When PtAg3 in P63/mmc is calculated with DFT-PBEsol, the resistivity ρ at 300 K is 2.7 μΩ-cm.

We ran DFT-r2SCAN on Mg2CdZnO4 in P3m1 and found that its lattice constant a is 3.320 Å, its cell length c is 10.78 Å, its density is 4.687 g/cm^3 and its average nearest-neighbor distance is 1.989 Å.